First-principles data

Formula & Space group & System & Functional & Result \\
\hline
wurtzite aluminium nitride & P6$_{3}$mc & substitutional barium on the aluminum site & DFT-r2SCAN & shortest Ba–N bond length, q = +2 2.33 Å; off-center displacement of Ba (charge state +2) 0.03 Å; shortest Ba–N bond length, q = 0 2.34 Å; off-center displacement of Ba (charge state 0) 0.18 Å; shortest Ba–N bond length, q = -1 2.40 Å; off-center displacement of Ba (charge state -1) 0.14 Å \\
wurtzite gallium mononitride & - & substitutional barium on the gallium site & DD-RSH-CAM & shortest Ba–N bond length, q = +1 2.37 Å; off-center displacement of Ba (charge state +1) 0.14 Å; shortest Ba–N bond length, q = 0 2.32 Å; off-center displacement of Ba (charge state 0) 0.24 Å; shortest Ba–N bond length, q = -1 2.38 Å; off-center displacement of Ba (charge state -1) 0.18 Å \\
alpha-trisilicon tetranitride & - & substitutional barium on the silicon site, Wyckoff position 6c, coordinated by 4 N at an average distance of 1.74 Å & DFT-r2SCAN & shortest Ba–N bond length, q = 0 2.53 Å; off-center displacement of Ba (charge state 0) 2.30 Å; shortest Ba–N bond length, q = -1 2.54 Å; off-center displacement of Ba (charge state -1) 2.31 Å; shortest Ba–N bond length, q = -2 2.50 Å; off-center displacement of Ba (charge state -2) 2.34 Å \\
monoclinic ordered Sc$_{0.125}$Al$_{0.875}$N & Cm & substitutional barium on the scandium site, alloy with an ordered atomic arrangement & DFT-r2SCAN & shortest Ba–N bond length, q = +2 2.35 Å; off-center displacement of Ba (charge state +2) 0.05 Å; shortest Ba–N bond length, q = +1 2.34 Å; off-center displacement of Ba (charge state +1) 0.23 Å; shortest Ba–N bond length, q = 0 2.32 Å; off-center displacement of Ba (charge state 0) 0.24 Å \\